gaseous NiF(dmap), name: (1-dimethylamino-2-propoxo)fluoronickel
functional: ωB97M-V//ωB97X-D3(BJ)
multiplicity of the electronic ground state: 3